SnGeO2 (space group Pc) (under biaxial strain of +0.5% in the (010) plane) was studied in rev-vdW-DF2, where its strong-absorption edge at α = 10 × 10⁴ cm⁻¹ equals 2.915 eV, its 589 nm reflectivity equals 23.78 %, its refractive index at a wavelength of 589 nm equals 2.903, its 589 nm extinction coefficient equals 0.031, its refractive index at a wavelength of 193 nm equals 1.536 and its 193 nm extinction coefficient equals 1.234. Rb2TeO2F4 (space group I4/m) (-0.75% uniaxial strain along [100]) was studied in evGW@r2SCAN, where its strong-absorption edge at α = 10 × 10⁴ cm⁻¹ equals 9.420 eV, its 589 nm reflectivity equals 2.883 %, its refractive index at a wavelength of 589 nm equals 1.409, its 589 nm extinction coefficient equals 0.000, its refractive index at a wavelength of 193 nm equals 1.468 and its 193 nm extinction coefficient equals 0.000. Within r2SCAN, Zn8SeTe7 (space group Pmm2) (+3.6% shear strain between [100] and [001]) is found to have a strong-absorption edge at α = 10 × 10⁴ cm⁻¹ of 2.811 eV, a 589 nm reflectivity of 26.77 %, a refractive index at a wavelength of 589 nm of 3.139 and a refractive index at a wavelength of 193 nm of 1.762. Within r2SCAN, Zn2BiSbO6 (space group R-3) is found to have a strong-absorption edge at α = 10 × 10⁴ cm⁻¹ of 3.532 eV, a 589 nm reflectivity of 14.87 %, a refractive index at a wavelength of 589 nm of 2.255, a 589 nm extinction coefficient of 0.000, a refractive index at a wavelength of 193 nm of 2.087 and a 193 nm extinction coefficient of 1.177. BeZn6S7 (space group R3m) was studied in HSE06, where its strong-absorption edge at α = 10 × 10⁴ cm⁻¹ equals 4.827 eV, its 589 nm reflectivity equals 16.14 %, its refractive index at a wavelength of 589 nm equals 2.343, its 589 nm extinction coefficient equals 0.000, its refractive index at a wavelength of 193 nm equals 3.187 and its 193 nm extinction coefficient equals 0.867. Within PBEsol, 2H-silver aluminum oxide (under biaxial strain of +2.4% in the (11-20) plane) is found to have a strong-absorption edge at α = 10 × 10⁴ cm⁻¹ of 2.872 eV, a 589 nm reflectivity of 22.12 %, a refractive index at a wavelength of 589 nm of 2.776, a 589 nm extinction coefficient of 0.000, a refractive index at a wavelength of 193 nm of 0.965 and a 193 nm extinction coefficient of 0.697. Within HLE17, Sb2STe2 (space group P2/m) (uniaxial strain ∥ [010]: +1%) is found to have a strong-absorption edge at α = 10 × 10⁴ cm⁻¹ of 1.104 eV, a 589 nm reflectivity of 61.53 %, a refractive index at a wavelength of 589 nm of 5.225, a 589 nm extinction coefficient of 3.947, a refractive index at a wavelength of 193 nm of 1.138 and a 193 nm extinction coefficient of 1.383. Ir8Te5S7 (space group P1) (under biaxial strain of -1.2% in the (001) plane) was studied in HSE06, where its strong-absorption edge at α = 10 × 10⁴ cm⁻¹ equals 1.396 eV, its 589 nm reflectivity equals 46.86 %, its refractive index at a wavelength of 589 nm equals 4.846, its 589 nm extinction coefficient equals 1.518, its refractive index at a wavelength of 193 nm equals 2.058 and its 193 nm extinction coefficient equals 2.194. Within PBEsol, Ge2TeS3 (space group C2) is found to have a strong-absorption edge at α = 10 × 10⁴ cm⁻¹ of 2.034 eV, a 589 nm reflectivity of 34.05 %, a refractive index at a wavelength of 589 nm of 3.697, a 589 nm extinction coefficient of 0.600, a refractive index at a wavelength of 193 nm of 1.954 and a 193 nm extinction coefficient of 1.918. Within PBEsol, Na2SnSeTe (space group P2_1/m) (remark: doubtful) is found to have a strong-absorption edge at α = 10 × 10⁴ cm⁻¹ of 1.378 eV and a 589 nm reflectivity of 26.67 %. CsYbF3 (space group Pm-3m) was studied in DSH, where its strong-absorption edge at α = 10 × 10⁴ cm⁻¹ equals 13.22 eV, its 589 nm reflectivity equals 3.356 %, its refractive index at a wavelength of 589 nm equals 1.448, its 589 nm extinction coefficient equals 0.000, its refractive index at a wavelength of 193 nm equals 1.492 and its 193 nm extinction coefficient equals 0.000. Within r2SCAN, BeO (space group P42/mnm) (+3% biaxial strain in the (100) plane) is found to have a strong-absorption edge at α = 10 × 10⁴ cm⁻¹ of 8.401 eV, a 589 nm reflectivity of 6.379 %, a refractive index at a wavelength of 589 nm of 1.676, a 589 nm extinction coefficient of 0.000, a refractive index at a wavelength of 193 nm of 1.818 and a 193 nm extinction coefficient of 0.000. Experimentally, unstrained BeO (P63mc) has a refractive index of 1.718 (powder, fired at 1700 C). KTlCa2Br6 (space group R3) was studied in HSE06, where its strong-absorption edge at α = 10 × 10⁴ cm⁻¹ equals 5.484 eV, its 589 nm reflectivity equals 7.946 %, its refractive index at a wavelength of 589 nm equals 1.785, its 589 nm extinction coefficient equals 0.000, its refractive index at a wavelength of 193 nm equals 2.147 and its 193 nm extinction coefficient equals 0.791. CuGa4AlTe8 (space group P-42m) (+3% [001] uniaxial strain, lateral dimensions fixed) was studied in r2SCAN, where its strong-absorption edge at α = 10 × 10⁴ cm⁻¹ equals 1.851 eV, its 589 nm reflectivity equals 32.80 %, its refractive index at a wavelength of 589 nm equals 3.512, its 589 nm extinction coefficient equals 0.740, its refractive index at a wavelength of 193 nm equals 1.538 and its 193 nm extinction coefficient equals 2.217. CaSn2S3 (space group P-3m1) (at 4.5 GPa) was studied in r2SCANh+SOC, where its strong-absorption edge at α = 10 × 10⁴ cm⁻¹ equals 2.164 eV, its 589 nm reflectivity equals 37.42 %, its refractive index at a wavelength of 589 nm equals 4.107, its 589 nm extinction coefficient equals 0.410, its refractive index at a wavelength of 193 nm equals 1.350 and its 193 nm extinction coefficient equals 2.279. Within TM, antimony sulfide (Sb2S3) (space group R-3c) (at p = 1 GPa) is found to have a strong-absorption edge at α = 10 × 10⁴ cm⁻¹ of 1.855 eV, a 589 nm reflectivity of 40.99 %, a refractive index at a wavelength of 589 nm of 4.404, a 589 nm extinction coefficient of 0.808, a refractive index at a wavelength of 193 nm of 1.512 and a 193 nm extinction coefficient of 1.637. As measured, Sb2S3 (amorphous) at ambient pressure has a refractive index of 2.943 (at 800 nm, ellipsometry). CN2OSe2 (space group P2_12_12_1) was studied in HSE06+D3(BJ), where its strong-absorption edge at α = 10 × 10⁴ cm⁻¹ equals 2.455 eV, its 589 nm reflectivity equals 18.58 %, its refractive index at a wavelength of 589 nm equals 2.515, its 589 nm extinction coefficient equals 0.006, its refractive index at a wavelength of 193 nm equals 2.147 and its 193 nm extinction coefficient equals 0.831. BaAlInPo4 (space group P422) was studied in PBEsol, where its strong-absorption edge at α = 10 × 10⁴ cm⁻¹ equals 1.332 eV, its 589 nm reflectivity equals 40.21 %, its refractive index at a wavelength of 589 nm equals 3.482, its 589 nm extinction coefficient equals 1.791, its refractive index at a wavelength of 193 nm equals 0.984 and its 193 nm extinction coefficient equals 2.062. Within r2SCAN+rVV10, molybdenum(VI) oxide-II (-1.5% biaxial (001) strain at constant perpendicular cell length) is found to have a strong-absorption edge at α = 10 × 10⁴ cm⁻¹ of 3.354 eV, a 589 nm reflectivity of 21.13 %, a refractive index at a wavelength of 589 nm of 2.701, a 589 nm extinction coefficient of 0.000, a refractive index at a wavelength of 193 nm of 1.627 and a 193 nm extinction coefficient of 1.397. As measured, unstrained MoO3 (Pnma) has a refractive index of 2.3. Within HSE06, cadmium metaniobate (CdNb2O6) (space group C2/m) (under biaxial strain of -3.6% in the (001) plane) is found to have a strong-absorption edge at α = 10 × 10⁴ cm⁻¹ of 5.569 eV, a 589 nm reflectivity of 12.85 %, a refractive index at a wavelength of 589 nm of 2.117, a 589 nm extinction coefficient of 0.000, a refractive index at a wavelength of 193 nm of 2.961 and a 193 nm extinction coefficient of 1.059. Pb5SiO8 (space group P-1) was studied in rev-vdW-DF2, where its strong-absorption edge at α = 10 × 10⁴ cm⁻¹ equals 2.352 eV, its 589 nm reflectivity equals 27.77 %, its refractive index at a wavelength of 589 nm equals 3.224, its 589 nm extinction coefficient equals 0.116, its refractive index at a wavelength of 193 nm equals 1.718 and its 193 nm extinction coefficient equals 1.479. SrBiO3 (space group P2_1/c) (under biaxial strain of +1.5% in the (010) plane) was studied in mBJ, where its strong-absorption edge at α = 10 × 10⁴ cm⁻¹ equals 1.545 eV, its 589 nm reflectivity equals 14.65 %, its refractive index at a wavelength of 589 nm equals 1.336, its 589 nm extinction coefficient equals 0.897, its refractive index at a wavelength of 193 nm equals 2.166 and its 193 nm extinction coefficient equals 0.879. Within r2SCAN, CuCNO (space group P63mc) is found to have a strong-absorption edge at α = 10 × 10⁴ cm⁻¹ of 3.398 eV, a 589 nm reflectivity of 13.44 %, a refractive index at a wavelength of 589 nm of 2.158, a 589 nm extinction coefficient of 0.001, a refractive index at a wavelength of 193 nm of 1.786 and a 193 nm extinction coefficient of 1.026. ZnGa2S2TeSe (space group P1) (uniaxial strain ∥ [001]: -0.8%) was studied in PBEsol, where its strong-absorption edge at α = 10 × 10⁴ cm⁻¹ equals 2.325 eV, its 589 nm reflectivity equals 30.97 %, its refractive index at a wavelength of 589 nm equals 3.496, its 589 nm extinction coefficient equals 0.207, its refractive index at a wavelength of 193 nm equals 1.825 and its 193 nm extinction coefficient equals 2.262. Ca3PSb (space group Pmmn) was studied in DD-r2SCANH, where its strong-absorption edge at α = 10 × 10⁴ cm⁻¹ equals 2.348 eV, its 589 nm reflectivity equals 30.54 %, its refractive index at a wavelength of 589 nm equals 3.468, its 589 nm extinction coefficient equals 0.097, its refractive index at a wavelength of 193 nm equals 1.375 and its 193 nm extinction coefficient equals 1.973. Within HSE12, antifluorite potassium hexachlororhenate(IV) (space group Fm-3m) (remark: not the ground state) is found to have a strong-absorption edge at α = 10 × 10⁴ cm⁻¹ of 4.996 eV, a 589 nm reflectivity of 8.434 %, a refractive index at a wavelength of 589 nm of 1.819, a 589 nm extinction coefficient of 0.000, a refractive index at a wavelength of 193 nm of 1.818 and a 193 nm extinction coefficient of 0.129. Within HSE12, In4GaB2P7 (space group Imm2) (+3% biaxial (010) strain at constant perpendicular cell length) is found to have a strong-absorption edge at α = 10 × 10⁴ cm⁻¹ of 2.752 eV, a 589 nm reflectivity of 30.75 %, a refractive index at a wavelength of 589 nm of 3.486, a 589 nm extinction coefficient of 0.101, a refractive index at a wavelength of 193 nm of 1.986 and a 193 nm extinction coefficient of 2.858. cotunnite hafnia (space group Pnma) was studied in QSGW, where its strong-absorption edge at α = 10 × 10⁴ cm⁻¹ equals 7.367 eV, its 589 nm reflectivity equals 13.40 %, its refractive index at a wavelength of 589 nm equals 2.155, its 589 nm extinction coefficient equals 0.000, its refractive index at a wavelength of 193 nm equals 2.560 and its 193 nm extinction coefficient equals 0.006. In experiments on HfO2 (phase not stated), the refractive index is 1.95 (infrared). Within MS0, HfO3 (space group Cmcm) (+1% biaxial strain in the (010) plane, other dimensions held) is found to have a strong-absorption edge at α = 10 × 10⁴ cm⁻¹ of 6.384 eV, a 589 nm reflectivity of 11.40 %, a refractive index at a wavelength of 589 nm of 2.019, a 589 nm extinction coefficient of 0.000, a refractive index at a wavelength of 193 nm of 2.664 and a 193 nm extinction coefficient of 0.161. Within rMS-RPBEl, NaBrF2 (space group R-3m) is found to have a strong-absorption edge at α = 10 × 10⁴ cm⁻¹ of 5.267 eV, a 589 nm reflectivity of 5.515 %, a refractive index at a wavelength of 589 nm of 1.614, a 589 nm extinction coefficient of 0.000, a refractive index at a wavelength of 193 nm of 0.859 and a 193 nm extinction coefficient of 2.156. scheelite-type lutetium orthovanadate (space group I4_1/a) (uniaxial strain ∥ [110]: +1%) was studied in PBEsol, where its strong-absorption edge at α = 10 × 10⁴ cm⁻¹ equals 3.068 eV, its 589 nm reflectivity equals 19.48 %, its refractive index at a wavelength of 589 nm equals 2.580, its 589 nm extinction coefficient equals 0.000, its refractive index at a wavelength of 193 nm equals 2.165 and its 193 nm extinction coefficient equals 1.062. Within PBEsol, cadmium orthogermanate (Cd2GeO4) (space group I4/mmm) (remark: doubtful: two programs disagree under PBEsol) is found to have a strong-absorption edge at α = 10 × 10⁴ cm⁻¹ of 2.657 eV.